CsNiCr2O8 (P-1) was studied in HSE06, where its calculated band gap equals 1.9 eV.
Within r2SCAN, K1 O8 Rb3 (I4̄2m, #121) is found to have a calculated band gap of 0.8 eV.
Within HSE06, F12 Mg3 Rb2 Sc1 (R3̄m, #166) is found to have a calculated band gap of 0.0 eV.
Within r2SCAN, Ag3ZnAl6 (P-3m1) is found to have a calculated band gap of 0.0 eV.
Within r²SCAN+U+rVV10, Cl6 Cs1 Mo1 Rb2 (Pmmn, #59) is found to have a calculated band gap of 3.8 eV.
Within r2SCAN, Au2 F8 Pt1 (P2₁/c, #14) is found to have a calculated band gap of 0.7 eV.
ZrTiFe4 (F-43m) was studied in HSE06, where its calculated band gap equals 0.0 eV.
Pa2O5H2 (Cmmm) was studied in HSE06, where its calculated band gap equals 4.3 eV.
Within r²SCAN+rVV10, RbLiPb2Br6 (R3) is found to have a calculated band gap of 3.1 eV.
Within HSE06, Ba5PuS6 (C2/m) is found to have a calculated band gap of 0.0 eV.
Ba2PdO3 (Immm) was studied in GW (G0W0 from HSE06), where its calculated band gap equals 2.4 eV.
Cl6 Cs2 Ir1 Tl1 (Fm3̄m, #225) was studied in r²SCAN+rVV10, where its calculated band gap equals 2.1 eV.
C1 Ta1 W1 (P3m1, #156) was studied in r2SCAN, where its calculated band gap equals 0.0 eV.
Within r2SCAN, MnPd3 (P63/mmc) is found to have a calculated band gap of 0.0 eV.
Within HSE06, F8 Na2 V3 (C2/m, #12) is found to have a calculated band gap of 3.5 eV.
Within r2SCAN, MgAg6Zn5 (Cmmm) is found to have a calculated band gap of 0.0 eV.